DFT results

We ran WC on Ru-site Pb in tetragonal Al2Ru in I4/mmm, #139 (site fraction 1/16) and found that its calculated energy of the lowest unoccupied state relative to the highest occupied state is 0.000 eV. When a neutral As vacancy (site 5 of 5) in monoclinic As5GaIn7Sb3 in Pm, #6 (simulation box of 32 atoms) is calculated with LDA, the calculated energy of the lowest unoccupied state relative to the highest occupied state is 0.000 eV. When Ga-site Hf in hexagonal GaO3Y in P63cm, #185 (site fraction 1/6) is calculated with HSE06, the calculated energy of the lowest unoccupied state relative to the highest occupied state is 0.000 eV. When trigonal S8TiVZr2 in P-3m1, #164 is calculated with BEEF-vdW, the calculated energy of the lowest unoccupied state relative to the highest occupied state is 0.000 eV. When a neutral Br interstitial in cubic AsBr6Cs2Na in Fm-3m, #225 (simulation box of 30 atoms) is calculated with DSH, the calculated energy of the lowest unoccupied state relative to the highest occupied state is 2.958 eV, the cell spin magnetic moment is 1 Bohr magnetons and the highest spin magnetic moment among all atomic sites is 0.516 Bohr magnetons. When Li2Cu2TeO6 in C2/m is calculated with optB86b-vdW, the calculated energy of the lowest unoccupied state relative to the highest occupied state is 0.720 eV. When Si-site Ga in orthorhombic Ag2SiSrTe4 in I222, #23 (site fraction 1/4) is calculated with HSE06, the calculated energy of the lowest unoccupied state relative to the highest occupied state is 0.000 eV. When O-site P (site 2 of 2) in fergusonite lanthanum orthoniobate in C2/c, #15 (site fraction 1/16) is calculated with PBE0, the calculated energy of the lowest unoccupied state relative to the highest occupied state is 2.326 eV, the cell spin magnetic moment is 1 Bohr magnetons and the highest spin magnetic moment among all atomic sites is 0.413 Bohr magnetons. We ran PBEsol on Ti substituting for La in LaCN2F in Cmcm (1 in 6) and found that its calculated energy of the lowest unoccupied state relative to the highest occupied state is 0.235 eV. We ran r2SCAN+rVV10 on monoclinic Ga7P5Sb2 in Cm, #8 and found that its calculated energy of the lowest unoccupied state relative to the highest occupied state is 0.152 eV. When O-site N (site 3 of 4) in monoclinic Mg3O7Zn4 in C2, #5 (site fraction 1/14) is calculated with HSE06, the calculated energy of the lowest unoccupied state relative to the highest occupied state is 1.979 eV, the cell spin magnetic moment is 1 Bohr magnetons and the highest spin magnetic moment among all atomic sites is 0.663 Bohr magnetons. When As-site N (next to 4 In) in rhombohedral As2Ga2In3Sb3 in R3m, #160 (site fraction 1/8) is calculated with mBEEF, the calculated energy of the lowest unoccupied state relative to the highest occupied state is 0.000 eV. We ran HISS+SOC on a neutral Ge-on-Se antisite (site 1 of 8) in SnGeSe2 in Cm (48-atom cell) and found that its calculated energy of the lowest unoccupied state relative to the highest occupied state is 0.000 eV. When a neutral Te-on-Ge antisite in AgCuHgGeTe4 in I-4 (32-atom cell) is calculated with HSE06, the calculated energy of the lowest unoccupied state relative to the highest occupied state is 0.187 eV. When a neutral In interstitial in InYAl2N4 in P3m1 (under +3% of biaxial strain in the (0001) plane (on the ordered crystal's own axes), 32-atom cell) is calculated with OFR2 (remark: doubtful: the moment doesn't fit the electron count, so bands are partly filled on this k-mesh), the calculated energy of the lowest unoccupied state relative to the highest occupied state is 0.000 eV. We ran HSE06 on Co-site Cd in rhombohedral CoCr2GaO6 in R3, #146 (site fraction 1/4) and found that its calculated energy of the lowest unoccupied state relative to the highest occupied state is 0.940 eV, its cell spin magnetic moment is 23 Bohr magnetons and its highest spin magnetic moment among all atomic sites is 2.882 Bohr magnetons. We ran HSE06 on P-site C in monoclinic Al2Ga4N5P in Cm, #8 (site fraction 1/6) and found that its calculated energy of the lowest unoccupied state relative to the highest occupied state is 0.000 eV. We ran HISS on Cl-site S in rhombohedral Cl6LaRb3 in R-3, #148 (site fraction 1/18) and found that its calculated energy of the lowest unoccupied state relative to the highest occupied state is 2.769 eV, its cell spin magnetic moment is 1 Bohr magnetons and its highest spin magnetic moment among all atomic sites is 0.791 Bohr magnetons. We ran evGW0@r2SCAN on In-site Ca in thortveitite-type indium digermanate in C2/m, #12 (site fraction 1/6) and found that its calculated energy of the lowest unoccupied state relative to the highest occupied state is 2.315 eV. When Si-site Ga in tetragonal Mn2SiW in P4/mmm, #123 (site fraction 1/8) is calculated with HSE06, the calculated energy of the lowest unoccupied state relative to the highest occupied state is 0.000 eV. We ran r2SCAN0 on Si-site Ni (site 2 of 2) in alpha-strontium metasilicate (site fraction 1/6) and found that its calculated energy of the lowest unoccupied state relative to the highest occupied state is 3.287 eV, its cell spin magnetic moment is 4 Bohr magnetons and its highest spin magnetic moment among all atomic sites is 2.175 Bohr magnetons. When Te-site Be in hexagonal gallium monotelluride (25% Be substitution) is calculated with HSE06, the calculated energy of the lowest unoccupied state relative to the highest occupied state is 0.000 eV. When Au substituting for Y in Y2C3N6 in P-1 (1 in 6) is calculated with GW (G₀W₀@r2SCAN), the calculated energy of the lowest unoccupied state relative to the highest occupied state is 1.682 eV. When triclinic O6Sc2VZn in P1, #1 is calculated with GW (G₀W₀@r2SCAN), the calculated energy of the lowest unoccupied state relative to the highest occupied state is 1.949 eV. We ran PBEsol on Al-site Si (site 4 of 4) in trigonal Al2As2InP in P3m1, #156 (site fraction 1/16) (remark: doubtful: the moment doesn't fit the electron count, so bands are partly filled on this k-mesh) and found that its calculated energy of the lowest unoccupied state relative to the highest occupied state is 0.000 eV. When a neutral Ga vacancy (site 4 of 4) in In2Ga4P5Sb in Cm (36-atom cell) is calculated with HSE06, the calculated energy of the lowest unoccupied state relative to the highest occupied state is 0.000 eV. When a neutral Ca vacancy in CaFeSbO5 in C2/c (32-atom cell) is calculated with PBEsol, the calculated energy of the lowest unoccupied state relative to the highest occupied state is 0.000 eV. When Ge-site Si in triclinic BiGeTe3 in P-1, #2 (site fraction 1/6) is calculated with GAM, the calculated energy of the lowest unoccupied state relative to the highest occupied state is 0.000 eV. When vanadium-site Ga (site 3 of 3) in monoclinic BaO8V3 in P21/m, #11 (site fraction 1/12) is calculated with PBEsol, the calculated energy of the lowest unoccupied state relative to the highest occupied state is 0.000 eV. We ran optB88-vdW on FeIn2S4 in I-42m and found that its calculated energy of the lowest unoccupied state relative to the highest occupied state is 0.000 eV. We ran LC-ωPBE on Sn-site Bi in monoclinic CrRbSe4Sn in Pm, #6 (site fraction 1/4) and found that its calculated energy of the lowest unoccupied state relative to the highest occupied state is 5.543 eV, its cell spin magnetic moment is 11 Bohr magnetons and its highest spin magnetic moment among all atomic sites is 3.110 Bohr magnetons. When S substituting for Te in rock-salt SnTe in Fm-3m (6.25% S) is calculated with r2SCANh (remark: doubtful: the cells may differ in a second way, such as a distortion that only some of them made, so their differences needn't come from the stated change), the calculated energy of the lowest unoccupied state relative to the highest occupied state is 0.485 eV.